DFT results

When Ni5Mo (No. 189) is calculated with WC, the density of states within about 0.2 eV of the Fermi level is 1.151 states/eV per atom.

When Sn4H6Cl10Si4 (No. 2) is calculated with LDA, the hole mass (harmonic mean over directions) is 1.996 m_e.